crystal & space group & system & theory & result & observed \\
\hline
wurtzite aluminium antimonide & - & - & PET-MAD-S 1.6 (machine-learned potential) & modulus of rigidity (Hill average) 27.20 GPa; E$_{VRH}$ 69.44 GPa; elastic tensor component C$_{11}$ 93.34 GPa; elastic tensor component C$_{12}$ 36.87 GPa; elastic tensor component C$_{13}$ 24.88 GPa; elastic tensor component C$_{33}$ 106.2 GPa & AlSb (F-43m): shear modulus = 33 GPa (polycrystal, 298 K), Young's modulus = 83 GPa (polycrystal, 298 K) \\
HfSiC2 & P63mc & -0.8% biaxial strain in the (0001) plane & optB88-vdW & computed E$_{gap}$ 0.9 eV & - \\
ZrZnSi & P-62m & - & AM05 & density of states N(E) averaged over approximately E$_F$ ± 0.2 eV 0.309 states/eV per atom & - \\
Al6SiGe & P-6m2 & -1.5% uniaxial strain along [1-100] & PBE & stress along the uniaxial loading direction (positive for tension) -1.164 GPa & - \\